Simulation summary

compound  symmetry  case  method  remark  result
cubic CeO2  -  uniaxially strained by -2% along [110]  PET-OMat-S (machine-learned potential)  -  total energy per atom referenced to zero strain 2.762 meV atom⁻¹; uniaxial normal stress (compression negative) -3.295 GPa
N5 Nb2 Ti3  R-3m  -  r2SCAN  -  D_calc 6.625 g/cm^3; average nearest-neighbor distance ⟨dNN⟩ 2.143 Å; a-axis length 3.032 Å; length of lattice vector c 37.74 Å; average of the 6 shortest interatomic distances from the Ti site 2.125 Å
Fe1 Ga2 S4  P-42m  -  PBEsol  not the ground state  calculated band gap Eg 0.00 eV
Ge1 S1 Se1  P3m1  -  LDA  -  volume per atom 20.5 Å3/atom
B4 C4 Sc1 Sr1  P4/m  -  PET-OMAD-S (machine-learned potential)  without LO-TO splitting  highest phonon wavenumber at q = 0 (without LO–TO splitting) 1335 cm⁻¹
Hg2 I1 P1  R3m  -  PET-MAD-S 1.6 (machine-learned potential)  doubtful: it includes the strain energy of another functional's geometry  formation energy -0.12 eV per atom
Mo1 S3 Se3 W2  -  nanosheet, uniaxial strain of +3.6% in the sheet plane, transverse to the shortest primitive vector, no Poisson relaxation  Stillinger-Weber (force field)  -  total energy per atom referenced to zero strain 13.81 meV atom⁻¹; uniaxial stress (tension positive) 3.976 N/m
O5 Sb1 Ta1  I4mm  -  r2SCAN  -  average electron effective mass 0.99 m0
As2 Sn3  Pn-3m  -  PBE  -  volume per atom 32.2 Å3/atom
Co6 Ga1 Lu3 Ni2  P6_3/mmc  -  PBE  -  formation energy -0.34 eV per atom
Cu4SnSiO8  P2/m  -1.5% biaxial strain in the (001) plane  PBE  -  a-axis length 5.103 Å; b 2.890 Å; length of lattice vector c 10.01 Å; D_calc 5.978 g/cm^3; average nearest-neighbor distance ⟨dNN⟩ 1.906 Å; shortest bond length from Sn to its first coordination sphere 2.035 Å
epsilon-Ti2N  P4_2/mnm  -  PBEsol  -  calculated band gap Eg 0.00 eV
La3 Sc1  Imm2  uniaxially strained by -2.4% along [010]  PBEsol  doubtful: the average over energy may be far from the value at the Fermi level itself, and can even change the other way  density of states within about 0.2 eV of the Fermi energy 1.724 states/eV per atom
Hf1 Nb2 O8 Ti1  Cmm2  ε_biax = +3% in the (010) plane  MACE-MPA-0 (machine-learned potential)  -  total energy per atom referenced to zero strain 26.15 meV atom⁻¹; average of the two in-plane principal stresses (tension taken as positive) 10.71 GPa
Ge1 Sb2 Te4  -  nanosheet  HSE06@PBE  -  calculated lowest direct bandgap 0.895 eV
Cu1 In2 Li1 Se4  I-4  ε_biax = -0.5% in the (001) plane  MS2  -  hole effective mass mh* harmonically averaged over directions 0.314 m0
body-centered cubic Al  -  -  PET-OMat-S (machine-learned potential)  doubtful: the cell is unstable against strain in DFT  single-crystal elastic constant C11 18.95 GPa; single-crystal elastic constant C12 89.48 GPa; single-crystal elastic constant C44 24.45 GPa
N5 Ti2 V2 Zr1  Cm  -  PET-OMat-S (machine-learned potential)  -  VRH shear modulus G 81.47 GPa; aggregate Young's modulus Y (VRH) 220.2 GPa; Poisson's ratio (Voigt–Reuss–Hill average) 0.351; aggregate compressional wave velocity VP 7.688 km s⁻¹; polycrystalline transverse sound velocity 3.684 km s⁻¹; Debye temperature from elastic wave velocities 573.8 K
Mo1 Ta3  P4/mmm  ε_biax = -0.75% in the (001) plane  LDA  -  volume per atom 16.6 Å3/atom
Co1 Fe3 Ni1 Pd1  Amm2  uniaxially strained by +0.75% along [001]  PBEsol  -  volume per atom 11.6 Å3/atom
ordered In0.5Ga0.5Sb  F-43m  -  PBEsol  -  D_calc 5.658 g/cm^3; average nearest-neighbor distance ⟨dNN⟩ 2.701 Å; a-axis length 12.62 Å
Hf1 O6 Pb2 Ti1  P4/mmm  -  PBEsol  doubtful  average electron effective mass 0.26 m0
rhombohedral KNbO3  R3m  -  HSE06  -  calculated lowest direct bandgap 4.661 eV
scheelite SrWO4  I41/a  at 2.5 GPa  rev-vdW-DF2  -  volume per atom 14.4 Å3/atom